Computed values

compound, case, method, remark, change in standard Gibbs free energy at 25 °C [kJ mol⁻¹]
"aqueous conversion of [Au(SO4)2(H2O)2]⁻ (square planar, singlet, ligand bound by 2 sulfuryl O) to [Au(HSO4)(SO4)(OH)]⁻ (square planar, singlet, ligand bound by 3 sulfuryl O, protonated at sulfuryl O)", "balanced by liquid water; ligand, in any protonation state: sulfate", r2SCAN-D4/SMD//B3LYP-D4 with no outer waters, not checked against measurements, 6.6
"aqueous conversion of [Mg(H3SiO4)(OH)(H2O)4] (octahedral, singlet, ligand bound by 1 O, protonated at O ×3) to [Mg(H3SiO4)(OH)(H2O)3] (trigonal bipyramidal, singlet, ligand bound by 1 O, protonated at O ×3)", "balanced by liquid water; ligand, in any protonation state: silicate", PBE0-D3(BJ)/SMD//B3LYP-D4 with no outer waters, not checked against measurements, 0.9
"aqueous conversion of [Ca(C2O4)(OH)(H2O)6]⁻ (distorted dodecahedral, singlet, ligand bound by 1 carboxyl O) to [Ca(C2O4)(OH)(H2O)5]⁻ (capped trigonal prismatic, singlet, ligand bound by 1 carboxyl O)", "balanced by liquid water; ligand, in any protonation state: oxalate", ωB97M-V/SMD//B3LYP-D4 with no outer waters, not checked against measurements, -2.4
"aqueous conversion of [Mg(C4H3O6)(H2O)4]⁻ (octahedral, singlet, ligand bound by 1 alcohol O and 1 alcohol OH, protonated at coordinated alcohol O) to [Mg(C4H3O6)(H2O)3]⁻ (octahedral, singlet, ligand bound by 1 alcohol O, 1 alcohol OH and 1 carboxyl O, protonated at coordinated alcohol O)", "balanced by liquid water; ligand, in any protonation state: L-tartrate", ωB97M-V/SMD//B3LYP-D4 with no outer waters, not checked against measurements, -10.0
"the aqueous conversion of [Au(C2H4NO2)2]⁺ (square planar, singlet, ligand bound by 2 amine N and 2 carboxyl O) to [Au(C2H4NO2)(C2H5NO2)(OH)]⁺ (square planar, singlet, ligand bound by 2 amine N and 1 carboxyl O, protonated at carboxyl O)", "balanced by liquid water; ligand, in any protonation state: glycinate", r2SCAN-D4/SMD//B3LYP-D4 with no outer waters, not checked against measurements, 28.0
"aqueous conversion of [Bi(H3SiO4)2(H2O)3]⁺ (roughly square pyramidal, singlet, ligand bound by 2 O, protonated at O ×6) to [Bi(H3SiO4)2(H2O)2]⁺ (seesaw, singlet, ligand bound by 2 O, protonated at O ×6)", "balanced by liquid water; ligand, in any protonation state: silicate", LC-ωPBE-D3(BJ)/SMD//B3LYP-D4 with no outer waters, not checked against measurements, 12.4
"aqueous conversion of [GeF(OH)(H2O)2] (seesaw, singlet) to [GeF(OH)] (bent, singlet)", balanced by liquid water, PBE0-D3(BJ)/SMD//B3LYP-D4 with no outer waters, not checked against measurements, -1.1
"aqueous conversion of [Zn(C6H15NO3)(H2O)2]²⁺ (distorted octahedral, singlet, ligand bound by 3 alcohol OH and 1 amine N, protonated at coordinated alcohol O ×3) to [Zn(C6H15NO3)(H2O)3]²⁺ (octahedral, singlet, ligand bound by 2 alcohol OH and 1 amine N, protonated at alcohol O and coordinated alcohol O ×2)", "balanced by liquid water; ligand, in any protonation state: triethanolamine", PBE0-D3(BJ)/SMD//B3LYP-D4 with no outer waters, not checked against measurements, 7.6
"aqueous conversion of [Cd(C2H7O7P2)(H2O)4]⁺ (octahedral, singlet, ligand bound by 1 alcohol OH and 1 phosphoryl O, protonated at coordinated alcohol O and phosphoryl O ×3) to [Cd(C2H7O7P2)(H2O)5]⁺ (octahedral, singlet, ligand bound by 1 phosphoryl O, protonated at alcohol O and phosphoryl O ×3)", "balanced by liquid water; ligand, in any protonation state: 1-hydroxyethane-1,1-diphosphonate", ωB97M-V/SMD//B3LYP-D4 with no outer waters, not checked against measurements, 6.0
"aqueous conversion of [Bi(C6H5O2)(H2O)6]²⁺ (distorted pentagonal bipyramidal, singlet, ligand bound by 1 phenolic O, protonated at phenolic O) to [Bi(C6H5O2)(H2O)4]²⁺ (pentagonal pyramidal, singlet, ligand bound by 1 phenolic O and 1 phenolic OH, protonated at coordinated phenolic O)", "balanced by liquid water; ligand, in any protonation state: catecholate", PBE0-D3(BJ)/SMD//B3LYP-D4 with no outer waters, not checked against measurements, -11.3
"the aqueous conversion of [Ge(C6H4O2)2(OH)(H2O)]⁻ (octahedral, singlet, ligand bound by 4 phenolic O) to [Ge(C6H4O2)2(OH)]⁻ (trigonal bipyramidal, singlet, ligand bound by 4 phenolic O)", "balanced by liquid water; ligand, in any protonation state: catecholate", r2SCAN-D4/SMD//B3LYP-D4 with no outer waters, not checked against measurements, -16.5
"aqueous conversion of [TaOF2(OH)2(H2O)]⁻ (distorted octahedral, singlet) to [TaOF2(OH)2]⁻ (square pyramidal, singlet)", balanced by liquid water, ωB97M-V/SMD//B3LYP-D4 with no outer waters, not checked against measurements, 8.5
"the aqueous conversion of [Bi(C2H3N3)2(H2O)6]³⁺ (square antiprismatic, singlet, ligand bound by 2 ring N, protonated at ring N ×2) to [Bi(C2H3N3)2(H2O)7]³⁺ (capped square antiprismatic, singlet, ligand bound by 2 ring N, protonated at ring N ×2)", "balanced by liquid water; ligand, in any protonation state: 1,2,4-triazole", ωB97M-V/SMD//B3LYP-D4 with no outer waters, not checked against measurements, 6.3
"the aqueous conversion of [TeF2(OH)3]⁻ (distorted square pyramidal, singlet) to [TeOF2(OH)]⁻ (seesaw, singlet)", balanced by liquid water, ωB97M-V/SMD//B3LYP-D4 with no outer waters, not checked against measurements, -19.8
"aqueous conversion of [Ce(C3H6NO3)(H2O)6]²⁺ (capped square antiprismatic, doublet, ligand bound by 1 alcohol OH, 1 amine N and 1 carboxyl O, protonated at coordinated alcohol O) to [Ce(C3H6NO3)(H2O)7]²⁺ (tricapped trigonal prismatic, doublet, ligand bound by 1 amine N and 1 carboxyl O, protonated at alcohol O)", "balanced by liquid water; ligand, in any protonation state: L-serinate", ωB97M-V/SMD//B3LYP-D4 with no outer waters, not checked against measurements, 24.0
"aqueous conversion of [Hf(C6H5O7)(H2O)5]⁺ (square antiprismatic, singlet, ligand bound by 1 alcohol O and 2 carboxyl O, protonated at carboxyl O) to [Hf(C6H5O7)(H2O)4]⁺ (capped trigonal prismatic, singlet, ligand bound by 1 alcohol O and 2 carboxyl O, protonated at carboxyl O)", "balanced by liquid water; ligand, in any protonation state: citrate", LC-ωPBE-D3(BJ)/SMD//B3LYP-D4 with no outer waters, not checked against measurements, -0.9